Simulation summary

TaNb2Re3 (Pm), (010) surface | r2SCAN | surface energy: 2.92 J/m²
Li4CaMg2Ge2N6 (1-21) (P-1, triclinic) | r2SCAN | surface energy: 1.14 J/m²
AlCrO3 (R3c), (0001) surface | r2SCAN (remark: may be polar) | surface energy: 1.86 J/m²
Bi3Sc3Mo2Se13 (P312), (0001) surface | r2SCAN+rVV10 | surface energy: 0.14 J/m²
Ba2Pd3PtTl2In2 (C2), (111) surface | r2SCAN | surface energy: 0.74 J/m²
Zr3C2Sb (0001) (P63/mmc, hexagonal) | r2SCAN | surface energy: 1.49 J/m²
NaAlSiSe4 (I-4), (001) surface | r2SCAN | surface energy: 0.46 J/m²
Ge2NbOF7 (Pc), (010) surface | r2SCAN+rVV10 | surface energy: 0.13 J/m²
dirubidium oxide (0001) (P-3m1, trigonal) | r2SCAN+rVV10 | surface energy: 0.08 J/m²
Ti3Pt2CuInSn2 (051) (Imm2, orthorhombic) | r2SCAN (remark: may be polar) | surface energy: 1.74 J/m²
Cs13LiMgGe16 (P21/c), (111) surface | r2SCAN | surface energy: 0.24 J/m²
PtCu (10-10) (P-6m2, hexagonal) | PBEsol | surface energy: 1.88 J/m²